Simulation summary

hexagonal C2GeHf4S (P-6m2) by PET-OMat-S (machine-learned potential) → volume 15.5 Å³/atom
tetragonal AlBIn2P4 (I-42m) by r²SCAN → static permittivity 12.0
rhombohedral Al2PSb (R3m) by r²SCAN → calculated band gap 0.71 eV
trigonal AuY3Zn2 (P-3m1) by rev-vdW-DF2+U+SOC → density of states within about 0.4 eV of the Fermi level 0.809 states/eV per atom
trigonal C4Si2TaTi (P3m1) by rVV10 (remark: doubtful: it includes the strain energy of another functional's geometry) → energy of formation -0.09 eV/atom
CsIn4Cl5 (I4/m) by vdW-DF3-opt2 → volume 33.8 Å³/atom
orthorhombic AlGa2N3 (Imm2), (001)-plane biaxial strain: -1% by PBEsol on HSE06 bands + spin-orbit coupling → electron mobility at 300 K (mean over directions) 1194 cm²/(V s), electron mobility at 300 K (in the strained plane, on average) 1197 cm²/(V s), electron mobility at 300 K (normal to the strained plane) 1189 cm²/(V s), hole mobility at 300 K (mean over directions) 82.11 cm²/(V s), hole mobility at 300 K (in the strained plane, on average) 91.98 cm²/(V s), hole mobility at 300 K (normal to the strained plane) 62.37 cm²/(V s)
monoclinic AgCaS3Y (C2/m) by r²SCAN → volume 22.1 Å³/atom
orthorhombic As4SbSc5 (Immm) by r²SCAN (remark: without LO-TO splitting) → top optical phonon 289 cm-1
tetragonal CNTi2W2 (I-4m2) by WC → density of states within about 0.2 eV of the Fermi level 0.726 states/eV per atom
orthorhombic titanium orthosilicate (Cmmm), pressurized to 15 GPa by r²SCAN → lowest optical phonon at the zone centre (negative if imaginary) 134.9 cm⁻¹, mean lattice thermal conductivity at 300 K 42.01 W/(m K), mean lattice thermal conductivity at 300 K with a single isotope of each element 42.56 W/(m K)
hexagonal zinc telluride (P6422) by GGA-PBEsol → calculated band gap 0.45 eV; vs experiment: ZnTe (cubic, F-43m): band gap 2.26 eV (300 K)
trigonal Mg2Pd3Sb (P-3m1) by GGA-PBEsol → density of states within about 0.2 eV of the Fermi level 0.347 states/eV per atom
orthorhombic AlCa2NO2 (Cmc21) by SevenNet-l3i5 (machine-learned potential) → shear modulus (Hill average) 33.03 GPa, Young's modulus (Hill average) 89.02 GPa, Poisson's ratio (Hill average) 0.348, longitudinal speed of sound in a polycrystal 7.053 km/s, transverse speed of sound in a polycrystal 3.408 km/s, elastic Debye temperature 463.4 K
orthorhombic GaSiTi (Cmcm), -0.8% strain applied along the [010] axis by PBEsol+DMFT → largest lasting moment of a d shell in the paramagnet 0.133 μB, largest instantaneous moment of a d shell 1.635 μB, mass enhancement of the quasiparticles 1.131
tetragonal CoIrSi2Y (I-4m2) by r²SCAN → phonon-limited resistivity at 300 K 14.9 μΩ cm